Simulation summary

DD-RSH-CAM gives a Si-for-As substitution in Al$_8$SbAs$_7$ [F-43m] (an ordered alloy, on the 4b site with 4 Al neighbours at a mean 2.48 Å) a d$_{NN}$(Si–Al) at q = -1 of 2.42 Å and an off-centre displacement of the Si atom at charge -1 of 0.01 Å.